DFT results

r2SCAN gives strontium bismuth ruthenium oxide (SrBiRuO₆) (P3̄1m) a maximum local moment m_max of 1.40 μ_B and a μ_0M of 0.00 T.
r2SCAN+rVV10 predicts that CsSr₂Br₄Cl (I4/mcm) has a net magnetization of 0.00 μ_B/atom.
PBE gives gadolinium lutetium nitride (GdLuN₂) (R3̄m) a compression modulus of 158 GPa.
r2SCAN predicts that intermetallic CaNi (Cmcm) has a D_calc of 3.75 g/cm3, a cohesive energy (E_coh) of 3.44 eV per atom and a density of states at the Fermi level of 0.499 per eV per atom.